{"compound": "gaseous V(NH2)", "system": "name: amidovanadium", "method": "ωB97M-V//ωB97X-D3(BJ)", "remark": "not checked against measurements", "vertical ionization potential [eV]": 6.51, "adiabatic ionization potential [eV]": 6.48, "vertical electron affinity [eV]": 0.58, "EA_ad [eV]": 0.61, "anion vertical detachment energy [eV]": 0.62}
{"compound": "amorphous SiO2 with 4.1×10¹⁴ OH/cm²", "system": "reaction O-H* + HfCpCl3 → O-Hf(C5H5)Cl2* + HCl (HfCpCl3 = trichloro(cyclopentadienyl)hafnium), 1.45 nm² cell", "method": "ωB97M-V//r²SCAN+rVV10", "remark": "r2SCAN+rVV10 missed its lab check on barriers; a lower path may exist; one patch of a glass that a learned potential made; the slab has a lower form", "energy barrier with respect to the adsorbed state [eV]": 0.94, "transition-state energy relative to the separated reactants [eV]": -0.35}
{"compound": "glassy InGaZnO4", "system": "O atom (neighbours Ga at 1.85 Å (which has 4 O), Zn at 1.94 Å (4 O), Zn at 1.98 Å (4 O); 2.39 Å from the defect) at interstitial H (charge 0; as H on metal; nearest metals Zn at 2.0 Å, Ga at 2.3 Å, Ga at 2.5 Å, Zn at 2.6 Å and Zn at 2.7 Å)", "method": "LAK on r²SCAN geometries", "remark": "a learned potential made the glass; the structure isn't a minimum in HSE06; this form is never the stable one in HSE06", "¹⁷O isotropic hyperfine coupling constant [MHz]": -23.7, "principal ¹⁷O HFCC (smallest in magnitude) [MHz]": -13.6, "intermediate-magnitude principal component of the oxygen-17 hyperfine interaction [MHz]": -14.2, "¹⁷O HFC tensor principal value of greatest magnitude [MHz]": -43.2}
{"compound": "reaction Mo((CH3)3CN)(N(CH3)2)* → Mo((CH3)3CN)* + N(CH3)2* on Si-terminated Mo5Si3(110)", "method": "harmonic transition-state theory on optB88-vdW//rev-vdW-DF2", "remark": "the same calculation in rev-vdW-DF2 missed its lab check on barriers; the barrier may be too low, as DFT didn't follow the whole path", "log10 of the site-normalized backward rate constant in s⁻¹ at unit coverages, 300 °C": 4.7}
{"compound": "Hhfac adsorbed on Cu(111)", "system": "Hhfac: hexafluoroacetylacetone (enol)", "method": "detailed balance with unit sticking on r²SCAN+rVV10//rev-vdW-DF2", "remark": "the same calculation in rev-vdW-DF2 missed its lab check on binding energies", "log10 of the thermal desorption rate constant k_des in s⁻¹ at 200 °C": 10.7, "log10 of the thermal desorption rate constant k_des in s⁻¹ at 300 °C": 11.8, "log10 of the thermal desorption rate constant k_des in s⁻¹ at 400 °C": 12.5}
{"compound": "MoOCl* → MoCl* + O* on Mo(110)", "method": "r²SCAN+rVV10//rev-vdW-DF2", "remark": "the same calculation in rev-vdW-DF2 missed its lab check", "transition-state energy relative to the adsorbed reactant [eV]": 0.54}
{"compound": "beta-Ga2O3", "space_group": "C2/m", "system": "pair made of a carbon-on-oxygen substitution and a magnesium-on-gallium substitution (C_{O}–Mg_{Ga}), in its lowest form at each charge", "method": "r2SCAN", "remark": "not checked against measurements", "Ω_rel at q = 0 [Å³]": 5.9}
{"compound": "polar orthorhombic (Pca21) HfO2 with Sn on 3.12% of the cation sites", "system": "stress-free, one quasi-random Hf31SnO64 cell, single domain, axis 1 the long one and 3 along the polarization as counted from fluorite", "method": "r²SCAN+rVV10", "remark": "not checked against measurements", "piezoelectric constant e33 [C/m2]": -1.49, "piezoelectric constant e31 [C/m2]": -1.75, "piezoelectric constant e32 [C/m2]": -1.49, "piezoelectric constant e15 [C/m2]": -0.27, "piezoelectric constant e24 [C/m2]": 0.60}
{"compound": "pseudomorphic Fe on Rh(100)", "system": "2 monolayers", "method": "r²SCAN+rVV10", "surface work function [eV]": 4.33, "d_min(first layer–Rh_sub) [Å]": 2.59, "net atomic charge from Bader analysis, per first-layer atom [e]": 0.27, "size of the outermost atomic layer's Hirshfeld spin moment, per atom [Bohr magnetons]": 3.22, "top-layer d-band center, εd − EF [eV]": -1.67}
{"compound": "free-standing Hf0.5Zr0.5O2 slab (parent phase: antipolar orthorhombic Pbca, orientation: (010), cation layers: 6)", "system": "indexed on a 10.0 × 5.2 × 5.1 Å cell, Hf and Zr in alternate planes, in-plane lattice relaxed, with areas as cut, bare", "method": "r²SCAN+rVV10", "remark": "not checked against measurements; the k-mesh can miss a band edge", "EEA from the bulk CB edge on the high-vacuum-level side of the film [eV]": 4.64, "electron affinity from the bulk CBM at the surface with the lower vacuum level [eV]": 3.80}
{"compound": "an isolated pair of neutral Rb and Ba atoms", "system": "lowest electronic state found, spin-unrestricted", "method": "scalar-relativistic CCSD(T)", "remark": "unlike r2SCAN's", "net number of unpaired electrons at 1.5 Å": 1}
{"compound": "the gas-phase dissociation CH⁻ → C⁻ + H", "method": "ωB97M-V//ωB97X-D3(BJ)", "remark": "not checked against measurements", "D(0 K) [eV]": 3.37}
{"compound": "the aqueous cleavage of the Si-O bond of SiF3-OSi(OH)F2 (a cluster model of SiO2) by acid hydrolysis with H3O⁺", "system": "3 further explicit waters, etchant at 1 mol/L, associative path", "method": "ωB97M-V/C-PCM//B3LYP-D4", "remark": "this method missed its lab check; probably too high, as the hydronium must stay beside the bond", "Gibbs free energy of association of the separated reactants into the reactant complex at 25 °C [kJ mol⁻¹]": 43.0, "activation free energy from the separated reactants to the first transition state (Si–O bond formation) at 25 °C [kJ mol⁻¹]": 70.9, "free energy of the adduct intermediate relative to the isolated reactants at 25 °C [kJ mol⁻¹]": 57.3, "G(TS2) − ΣG(isolated reactants) for Si–O bond breaking with 2 H transfers at 25 °C [kJ mol⁻¹]": 99.6, "Gibbs free energy of the product complex relative to the separated reactants at 25 °C [kJ mol⁻¹]": 69.0}
{"compound": "hexagonal Nb1 Si2", "space_group": "P6_222", "system": "hydrogen interstitial defect (H_{i})", "method": "RPBE", "remark": "not checked against measurements", "formation energy relative to the most stable H site in the extreme Nb-rich limit, where a native defect has zero formation energy [eV]": 0.00, "formation energy relative to the most stable H site in the extreme Si-rich limit, where a native defect has zero formation energy [eV]": 0.32, "formation energy above that of the most favorable H site, for chemical potentials at the middle of their allowed range [eV]": 0.00}
{"compound": "BH2Cl* → BH2* + Cl* on Ni(111)", "method": "RPBE//rev-vdW-DF2", "remark": "not checked against measurements", "reaction energy at infinite separation of the adsorbed species [eV]": -0.26}
{"compound": "Ge in place of one Co atom 4.3 Å below the Co/Si-terminated CoSi(100) surface", "method": "rev-vdW-DF2", "vertical position of Ge above the clean surface's outermost atoms [Å]": -4.31, "deviation of the germanium atom from the regular lattice position [Å]": 0.05, "minimum Ge–Si interatomic distance [Å]": 2.51, "minimum Ge–Co interatomic distance [Å]": 2.54, "Bader charge on Ge [e]": 0.02, "Δr_max (host atoms) [Å]": 0.26}
{"compound": "N vacancy near the interface, SiO2 on Si3N4", "system": "6.2 Å into the amorphous Si3N4 from interface 2, at a site bonded to 3 Si", "method": "TASK", "remark": "one site in one model; the glass itself may hold the carrier; a nearby site is lower; a lower state of another sort isn't counted; includes a wider rearrangement of the stack; not converged with the cell's size; the same calculation in HSE06 missed its lab check", "defect level (+3/+1) above EV of a-Si3N4 [eV]": 0.13}
{"compound": "polar orthorhombic (space group No. 29) ZrO2 co-substituted with La (6.25% of cation sites) and Ge (3.12% of cation sites) plus compensating O-site vacancies (1.56% of O sites)", "system": "stress-free, one quasi-random Zr29La2GeO63 cell, single domain, axis 1 the long one and 3 along the polarization as counted from fluorite", "method": "PBEsol", "remark": "not checked against measurements", "piezoelectric strain coefficient d33,f of a laterally clamped film, along c [pm/V]": -3.02}
{"compound": "bare W(110)", "system": "ordered monolayer of the phosphonic acid C8H19O3P (R-PO(OH)2 → RPO3* + H2, R = octyl), 3.54 molecules per nm², 1 per cell", "method": "BEEF-vdW on rev-vdW-DF2 geometries", "remark": "this kind of calculation missed its lab check; such changes were mostly too negative", "work-function modification Δϕ due to the coating [eV]": -1.49}
{"compound": "adsorbed H2O on the Si termination of C49-TiSi2(021) (indexed with a < c < b)", "method": "rev-vdW-DF2", "remark": "this method missed its lab check on binding energies", "free energy of adsorption with harmonic vibrational contributions at 200 °C and 10 Pa [eV]": 0.69, "free energy of adsorption with harmonic vibrational contributions at 300 °C and 10 Pa [eV]": 0.90, "free energy of adsorption with harmonic vibrational contributions at 400 °C and 10 Pa [eV]": 1.11}
{"compound": "vacuum-separated ZrO2 (-111) slab containing 6 cation layers and constructed from the monoclinic structure (space group P21/c)", "system": "bare, doped with 1 Si for Zr per 44 Å² cell, dopants in the middle layers", "method": "one-shot HSE06 on r²SCAN+rVV10 orbitals and geometries", "remark": "not checked against measurements", "energy to dissolve Si, consuming low cristobalite and producing monoclinic ZrO2 [eV per Si]": 2.200}
{"compound": "Si0.5Ge0.5(100)-(2×1), initially with one H on each dimer atom, in which 6.5 H per nm² have been swapped for F", "system": "1.23 nm² cell", "method": "r²SCAN+rVV10", "remark": "a rebuilt layer, which a real surface needn't reach; one random arrangement of the alloy", "mean net atomic charge (Bader) before modification, surface Si that gains 1 added F neighbours [e]": 0.60, "Q_Bader (mean, after modification) of surface Si bonded to 1 added F [e]": 0.97, "mean bond length before surface modification of the Si–Ge and Si–Si backbonds that stay unbroken (surface Si that binds 1 of the added F atoms) [Å]": 2.387, "post-modification mean length of intact back-bonds to Ge and Si at surface Si sites with 1 added F [Å]": 2.385}
{"compound": "magnesium- and titanium-codoped wurtzite GaN, with 16.7% and 16.7% of cation sites occupied, respectively", "system": "(0001) film at 0% biaxial strain, one quasi-random Ga32Mg8Ti8N48 cell, single domain", "method": "r2SCAN", "remark": "the same calculation in r2SCAN+rVV10 missed its lab check", "effective piezoelectric coefficient d33,f of a clamped film along the film normal [pm/V]": 3.71}
{"compound": "unsupported (011) nanosheet comprising 12 cationic layers of orthorhombic Pca21-ZrO2", "system": "polar axis c, with 1 × (OH⁻ added on the positive face and H⁺ added on the negative face) per 38 Å² cell", "method": "r²SCAN+rVV10", "remark": "not checked against measurements", "average nearest-neighbour bond length in cation plane 7 starting from the polarisation's positive face [Å]": 2.148, "average nearest-neighbour bond length in cation plane 8 starting from the polarisation's positive face [Å]": 2.148, "average nearest-neighbour bond length in cation plane 9 starting from the polarisation's positive face [Å]": 2.147, "average nearest-neighbour bond length in cation plane 10 starting from the polarisation's positive face [Å]": 2.146, "average nearest-neighbour bond length in cation plane 11 starting from the polarisation's positive face [Å]": 2.154, "average nearest-neighbour bond length in cation plane 12 starting from the polarisation's positive face [Å]": 2.095}